Simulation summary

When the Σ11 (441)/(-2-25)[1-10] asymmetric tilt grain boundary in rock-salt MgO is calculated with r2SCAN, the distance of closest approach between Mg atoms is 2.47 angstrom, the minimum Mg–O interatomic distance is 1.88 angstrom and the distance of closest approach between O atoms is 2.68 angstrom.